DFT results

formula & functional & magnetic moment [μB per atom] \\
\hline
TiNiSi-type NbOsSi & r2SCAN & 0.00 \\